* gallium nitride GaN, N_Ga defect, charge +3, spin 1/2, about Cs symmetry, nucleus: Ga with 4 N at 1.94 to 1.96 Å, 4.73 Å from the atom with the most spin, mean of 2 alike: HSE06 (remark: the sign means little, as η is near 1) quadrupole coupling eQVzz/h of ⁶⁹Ga -4.30 MHz, field-gradient asymmetry η 0.93